Computed values

## Ir (iridium) (Fm-3m, #225), substitutional palladium atom (PdIr)
PBEsol + defect scattering theory results
remark: spin-orbit coupling would change it
Δρ0/c in the dilute limit: 1.45 μΩ cm per at.%

## TiSi2 (Cmcm), off-center Pt on Ti's site
PBEsol + defect scattering theory results
remark: not checked against measurements
direction-averaged residual resistivity per atomic percent in the dilute limit: 110 μΩ cm per at.%